Simulation summary

[r²SCAN] tetragonal Be₇AuMg₈Si₁₆P₃₂ (space group I4̄, no. 82) (remark: the magnetic order is undecided): magnetization M = 0.0 Bohr magnetons per atom